{"formula": "trigonal Zr₃HfSe₈", "sg": "P3̄m1", "case": "+1.6% (0001) biaxial strain", "xc": "GFN1-xTB (tight binding)", "remark": "doubtful: it relaxed to a cell whose proportions differ from the given one's by over 8%", "lowest zone-center optical phonon frequency (negative if imaginary) [cm-1]": 36.05}
{"formula": "orthorhombic Ni₂CoSi₆", "sg": "Immm", "case": "+1.5% (001) biaxial strain", "xc": "GFN1-xTB (tight binding)", "cell volume per atom [Å3/atom]": 14.6}